Compound	Space group	Case	Functional	Remark	Strain energy per atom [meV atom⁻¹]
CaCu₅	P6/mmm	ε_biax = +1.5% in the (0001) plane, all other strains zero	r2SCAN meta-GGA	doubtful	3.343